Simulation summary

1. α-quartz SiO₂(101̄0) surface with 7.6 vicinal Si-OH groups per nm², etch step (*O)SiF3 + HF(g) + NH3(g) → *OH + NH3(g) + SiF4(g) (HF breaking the last Si-O back bond, with NH3 as the proton's relay; once the site has reacted with 2 HF), cell area 1.31 nm²: r2SCAN+rVV10 (remark: not checked against measurements; a proton is already shared or passed in the adsorbed state) co-adsorption energy of both molecules before reaction (negative if bound) -1.81 eV